DFT results

Formula & System & Method & Aluminum-nitrogen distance in the activated complex (bond being broken) [Å] & Imaginary frequency of the transition state (magnitude, rigid slab) [cm-1] & net adsorbate charge at the transition state from Bader analysis [e] & E$_{ZPE}$(TS) − E$_{ZPE}$(IS) [eV] \\
\hline
reaction Al(N(CH3)2)3* → Al(N(CH3)2)2* + N(CH3)2* on Al-terminated θ-CuAl2(001) & - & rev-vdW-DF2 & 3.19 & 77 & -1.35 & -0.05 \\
the reaction Al(CH2CHCH2)(N(CH3)2)2* → Al(CH2CHCH2)(N(CH3)2)* + N(CH3)2* on Al/Ir-terminated IrAl(110) & - & rev-vdW-DF2 & 3.62 & 52 & -0.29 & -0.07 \\
Al(N(CH$_3$)$_2$)(Me-amd)_ad → Al(Me-amd)_ad + N(CH$_3$)$_2$_ad on an Al$_3$Sc(111) slab with a mixed Al/Sc top layer & Me-amd: N,N'-dimethylacetamidinate & rev-vdW-DF2 & 2.63 & 100 & -0.68 & -0.03 \\